compound, method, remark, out-of-plane static dielectric constant of the film
"Si3N4(10-10) (P6_3/m) on top of Al(110) (Fm-3m), which rearranged", r²SCAN+rVV10, this method missed its lab check, 7.78
LaScO3(001) (Pnma) on top of Au(110) (Fm-3m), r²SCAN+rVV10, this method missed its lab check, 29.8
CaF2(111) (Fm-3m) on top of Au(111) (Fm-3m), r²SCAN+rVV10, this method missed its lab check, 6.91
BN(0001) (P6_3/mmc) on top of WC(11-20) (P-6m2), r²SCAN+rVV10, this method missed its lab check, 3.25
YOF(0001) (R-3m) on top of Nb(100) (Im-3m), r²SCAN+rVV10, this method missed its lab check, 11.3
TiO2(112) (I4_1/amd) on top of monolayer MoS2, r²SCAN+rVV10, it rests on a soft mode; this method missed its lab check, 46.4
La2O3(0001) (P-3m1) on top of Ta(111) (Im-3m), r²SCAN+rVV10, this method missed its lab check, 25.1
SrZrO3(001) (Pnma) on top of monolayer WSe2, r²SCAN+rVV10, it rests on a soft mode; this method missed its lab check, 31.2